- Li on Ti's site in amorphous Ru50Ti50, mean over sites: r2SCAN meta-GGA (remark: this method missed its lab check; a learned potential made the glass; only 1 site gave a value; sites were chosen for an easy hop of the host's atom) Q − Q_self for the vacancy hop, with Ti as the self-diffusing atom (barrier difference less binding) -0.35 eV